Calculated properties

r²SCAN-D4//ωB97X-D3(BJ) run on gas-phase dissociative ionization e⁻ + CoCl2(tmeda) → CoCl2 + tmeda⁺ + 2 e⁻, tmeda: tetramethylethylenediamine (remark: not checked against measurements) finished: minimum energy thermochemically required for the reaction at 0 K = 8.83 eV
rev-vdW-DF2 run on Al(CH3CH(CH2)CH3)F2* on Al-terminated RuAl(100) finished: shortest Al–Ru bond length between adsorbate and surface = 2.58 Å, nearest-neighbor distance from adsorbate Al to surface Al = 2.69 Å, shortest F–Al bond length between adsorbate and surface = 1.88 Å, internal Al-C bond length of the adsorbate = 1.98 Å, max. C-C bond length (adsorbate) = 1.54 Å, internal Al-F bond length of the adsorbate = 1.84 Å
LAK on r²SCAN geometries run on low-density amorphous structure of InGaZnO4 at 5.53 grams per cubic centimetre, 96 O atoms, defect-free, quenched sample 4 (remark: such values missed their lab check; a learned potential made the glass) finished: absolute oxygen-17 quadrupolar coupling C_Q averaged over all oxygen atoms = 3.72 MHz, average absolute nuclear quadrupole coupling constant (C_Q) of ¹⁷O for the 60 sites with 3-fold metal coordination = 4.43 MHz, average absolute nuclear quadrupole coupling constant (C_Q) of ¹⁷O for the 33 sites with 4-fold metal coordination = 2.48 MHz
HSE06 ΔSCF on r²SCAN+rVV10 geometries run on clean (-111) face of HfO2 in the monoclinic phase, In atom (bonded to 3 C, and to O of the surface) of intact adsorbed InMe3, coverage 0.76 per nm² (remark: its lab check passed, but had no case like this; its calibration, in a metal, may not carry over) finished: EB(In 3d5/2) (adsorbate-free surface E_vac = 0, calibrated to one experimental line) = 449.10 eV